Calculated properties

the RPA on formation and cohesion (on r2SCAN's orbitals) gives Mg3(BO3)2 in Pnnm a formation energy in the random phase approximation of -2.95 eV per atom and a RPA atomization energy per atom of 5.68 eV per atom.

r2SCAN meta-GGA gives CsMn2SbBr2 in Cmcm an E_f of -1.01 eV per atom.

r2SCAN meta-GGA gives Fe3GaC in R-3m an atomic volume of 11.3 Å3/atom.

r2SCAN meta-GGA predicts that monoclinic Sn2MgBaSe6 in #12 has an E_f of -1.02 eV per atom.

r2SCAN+rVV10 predicts that tetragonal InTbSb2 in #123 (remark: 4f moments left out) has a magnetic moment per atom of 0.00 Bohr magnetons per atom.

r2SCAN meta-GGA predicts that triclinic GaPt2B2 in #2 has a magnetic moment per atom of 0.00 Bohr magnetons per atom.

DFT (PBEsol) predicts that CoTi2Se4 in C2/m has a magnetic moment per atom of 0.00 Bohr magnetons per atom.

r2SCAN+U gives rhombohedral Cu2AcLaO6 in #155 a crystallographic density Dx of 8.28 g/cm3 and an energy relative to competing phases of 14 meV atom⁻¹.